Computed values

crystal & space group & functional & bulk elastic modulus [GPa] \\
\hline
Ni-Pt-Zn compound NiPt$_3$Zn$_4$ & I4/mmm, no. 139 & r2SCAN & 190 \\